initially bare Si(100), with buckled dimers (p(2×2)), after adsorbing 5.1 H per nm², reaction 1/2 H2(g) → H(surface), 1.18 nm² cell; HSE06//r2SCAN+rVV10 (remark: r2SCAN+rVV10 missed its lab check on metals); mean reaction energy (from zero up to this coverage) -1.08 eV; mean reaction energy (from 3.4 per nm² up to this coverage) -1.09 eV
initially bare Al(111), after adsorbing 4.8 Cl per nm², reaction Cl(g) → Cl(surface), 0.83 nm² cell; RPBE//r2SCAN+rVV10 (remark: r2SCAN+rVV10 missed its lab check; a rebuilt layer, which a real surface needn't reach); mean reaction energy (from zero up to this coverage) -3.19 eV
initially bare m-HfO$_{2}$($\bar{1}$11) after adsorption of 10.7 HCl/nm², reaction HCl(g) → HCl(surface, split or whole), simulation cell with a 1.31 nm² cross-section parallel to the surface; rev-vdW-DF2//r2SCAN+rVV10 (remark: not checked against measurements; a rebuilt layer, which a real surface needn't reach); mean reaction energy (from zero up to this coverage) -0.96 eV; mean reaction energy (from 6.9 per nm² up to this coverage) -0.34 eV
initially bare Cu(111), after adsorbing 9.1 O per nm², reaction O(g) → O(surface), 0.66 nm² cell; rev-vdW-DF2//r2SCAN+rVV10 (remark: r2SCAN+rVV10 missed its lab check; a rebuilt layer, which a real surface needn't reach); mean reaction energy (from zero up to this coverage) -4.66 eV